First-principles data

PBE run on TiTaSiGe (No. 8), (010) face, 7.1 Å film finished: mean distance to the nearest neighbour = 2.517 Å, distance between the film's outermost nuclei = 5.657 Å, shortest distance between two atoms = 2.472 Å
HSE06 run on gallium(II) sulfide, antimony-on-sulfur substitution in a sheet, 1 in 18 (remark: doubtful) finished: ionization potential = 6.3 eV
r2SCAN run on CdZnGeS4 (Imma) finished: formation energy = -0.5 eV per atom
PBEsol run on Cu₃Se₂ (No. 35), iodine-on-selenium substitution (8-fold site), 1 in 12 finished: density of states within about 0.4 eV of the Fermi level = 0.448 states/eV per atom
LDA run on AgScBr₄ (No. 166) (remark: doubtful) finished: density of states within about 0.4 eV of the Fermi level = 0.892 states/eV per atom
PBEsol run on RuNiAl₄ (No. 166) finished: density of states within about 0.2 eV of the Fermi level = 0.545 states/eV per atom
LDA run on Ge₂MnTe₄ (No. 160) finished: computed band gap = 0.0 eV
LDA run on α-tin monosulfide (No. 62), two-dimensional crystal, 2 layers finished: ionization potential = 4.7 eV [experiment: SnS (Pnma): ionisation energy = 4.71 eV (single crystal, 300 K, XPS)]
PBEsol run on HfZrTiSe6, Bi substituting for Ti in a sheet, 1 in 4 finished: work function = 5.7 eV
PBE0 run on 2H delafossite copper aluminum oxide, neutral aluminum on the copper site, 32-atom cell finished: computed widest gap near the Fermi level = 1.195 eV, computed gap between filled and empty levels = 0.715 eV
PBE run on Si2CGe (Cm), (010) surface, 6.9 Å film finished: electron affinity = 4.6 eV
PBE+D3(BJ) run on HfPtS₄ (No. 10), two-dimensional crystal, 1 layer finished: formation energy = -0.9 eV per atom